[r2SCAN meta-GGA] cubic HfNiIrGa (F-43m): imaginary part of the dielectric constant due to interband transitions at 0.5 eV = 75, imaginary part of the dielectric constant due to interband transitions at 0.75 eV = 92, imaginary part of the dielectric constant due to interband transitions at 1 eV = 55, imaginary part of the dielectric constant due to interband transitions at 1.25 eV = 13, imaginary part of the dielectric constant due to interband transitions at 1.5 eV = 12, imaginary part of the dielectric constant due to interband transitions at 2 eV = 15
[r2SCAN meta-GGA] orthorhombic Zr4GeP2 (Cmcm): imaginary part of the dielectric constant due to interband transitions at 0.5 eV = 59, imaginary part of the dielectric constant due to interband transitions at 0.75 eV = 52, imaginary part of the dielectric constant due to interband transitions at 1 eV = 43, imaginary part of the dielectric constant due to interband transitions at 1.25 eV = 31, imaginary part of the dielectric constant due to interband transitions at 1.5 eV = 21, imaginary part of the dielectric constant due to interband transitions at 2 eV = 15
[r2SCAN meta-GGA] tetragonal La5In3O (I4/mcm): imaginary part of the dielectric constant due to interband transitions at 3 eV = 7.3, imaginary part of the dielectric constant due to interband transitions at 5 eV = 6.5
[r2SCAN meta-GGA] orthorhombic Sc2AuAl3 (Pmm2): imaginary part of the dielectric constant due to interband transitions at 0.5 eV = 47, imaginary part of the dielectric constant due to interband transitions at 0.75 eV = 39, imaginary part of the dielectric constant due to interband transitions at 1 eV = 31, imaginary part of the dielectric constant due to interband transitions at 1.25 eV = 25, imaginary part of the dielectric constant due to interband transitions at 1.5 eV = 25, imaginary part of the dielectric constant due to interband transitions at 2 eV = 16
[r2SCAN meta-GGA] tetragonal YAu4Al3 (P4/mmm): imaginary part of the dielectric constant due to interband transitions at 3 eV = 9.6, imaginary part of the dielectric constant due to interband transitions at 5 eV = 4.8
[r2SCAN meta-GGA] tetragonal Ag4SbTe (P4/mmm): imaginary part of the dielectric constant due to interband transitions at 3 eV = 12, imaginary part of the dielectric constant due to interband transitions at 5 eV = 8.4
[r2SCAN meta-GGA] tetragonal YHfSi (P4/nmm): imaginary part of the dielectric constant due to interband transitions at 0.5 eV = 37, imaginary part of the dielectric constant due to interband transitions at 0.75 eV = 34, imaginary part of the dielectric constant due to interband transitions at 1 eV = 26, imaginary part of the dielectric constant due to interband transitions at 1.25 eV = 15, imaginary part of the dielectric constant due to interband transitions at 1.5 eV = 15, imaginary part of the dielectric constant due to interband transitions at 2 eV = 16
[r2SCAN meta-GGA] Ru3Rh5 (Pmm2): imaginary part of the dielectric constant due to interband transitions at 3 eV = 26, imaginary part of the dielectric constant due to interband transitions at 5 eV = 6.1
[r2SCAN meta-GGA] tetragonal ScZrGe (I4/mmm): imaginary part of the dielectric constant due to interband transitions at 3 eV = 14, imaginary part of the dielectric constant due to interband transitions at 5 eV = 8.6
[r2SCAN meta-GGA] orthorhombic V5Zn (Cmmm): imaginary part of the dielectric constant due to interband transitions at 0.5 eV = 143, imaginary part of the dielectric constant due to interband transitions at 0.75 eV = 55, imaginary part of the dielectric constant due to interband transitions at 1 eV = 33, imaginary part of the dielectric constant due to interband transitions at 1.25 eV = 22, imaginary part of the dielectric constant due to interband transitions at 1.5 eV = 19, imaginary part of the dielectric constant due to interband transitions at 2 eV = 20
[r2SCAN meta-GGA] monoclinic La2NiGa2 (C2/m): imaginary part of the dielectric constant due to interband transitions at 3 eV = 12, imaginary part of the dielectric constant due to interband transitions at 5 eV = 6.4
[r2SCAN meta-GGA] rhombohedral LaCoSi2 (R-3m): imaginary part of the dielectric constant due to interband transitions at 0.5 eV = 63, imaginary part of the dielectric constant due to interband transitions at 0.75 eV = 34, imaginary part of the dielectric constant due to interband transitions at 1 eV = 23, imaginary part of the dielectric constant due to interband transitions at 1.25 eV = 16, imaginary part of the dielectric constant due to interband transitions at 1.5 eV = 12, imaginary part of the dielectric constant due to interband transitions at 2 eV = 12